According to r2SCAN meta-GGA, orthorhombic Mn2CoGa (space group Imm2) has a second-order elastic constant C11 of 167 GPa, a second-order elastic constant C12 of 94.9 GPa, a second-order elastic constant C13 of 99.2 GPa, a second-order elastic constant C22 of 243 GPa, a second-order elastic constant C23 of 6.1 GPa and a second-order elastic constant C33 of 231 GPa.

At the r2SCAN meta-GGA level, Zr6TiAs2 (space group P-62m) shows a second-order elastic constant C11 of 201 GPa, a second-order elastic constant C12 of 88.0 GPa, a second-order elastic constant C13 of 87.0 GPa, a second-order elastic constant C33 of 129 GPa and a second-order elastic constant C44 of 74.3 GPa.

At the r2SCAN meta-GGA level, monoclinic K2La2O(BO3)2 (space group P2_1/c) shows a second-order elastic constant C46 of -1.2 GPa.

According to r2SCAN meta-GGA, hexagonal Sc2AuC (space group P6_3/mmc) has a second-order elastic constant C11 of 184 GPa, a second-order elastic constant C12 of 72.9 GPa, a second-order elastic constant C13 of 88.7 GPa, a second-order elastic constant C33 of 144 GPa and a second-order elastic constant C44 of 43.4 GPa.

According to r2SCAN meta-GGA, Sr2RuIrO6 (space group R-3) has a second-order elastic constant C15 of -0.1 GPa.

According to r2SCAN+rVV10, HfGeS3 (space group Pnma) has a second-order elastic constant C11 of 39.1 GPa, a second-order elastic constant C12 of 19.7 GPa, a second-order elastic constant C13 of 18.5 GPa, a second-order elastic constant C22 of 120 GPa, a second-order elastic constant C23 of 12.0 GPa and a second-order elastic constant C33 of 29.1 GPa.

At the r2SCAN meta-GGA level, tetragonal WFe5Al4 (space group P4/mmm) shows a second-order elastic constant C11 of 200 GPa, a second-order elastic constant C12 of 97.0 GPa, a second-order elastic constant C13 of 106 GPa, a second-order elastic constant C33 of 240 GPa, a second-order elastic constant C44 of 129 GPa and a second-order elastic constant C66 of 132 GPa.

According to r2SCAN meta-GGA, Ni21Si2B6 (space group Fm-3m) has a second-order elastic constant C11 of 366 GPa, a second-order elastic constant C12 of 192 GPa and a second-order elastic constant C44 of 87.6 GPa.